Computed values

2H-MoSe₂, Mn-on-Mo substitution (Mn_Mo) by r²SCAN+rVV10 (remark: this charge state isn't settled) -> manganese Bader net charge at a total defect charge of +1 0.78 e, manganese Bader net charge at a total defect charge of 0 0.94 e, manganese Bader net charge at a total defect charge of -1 0.96 e, manganese Bader net charge at a total defect charge of -2 0.99 e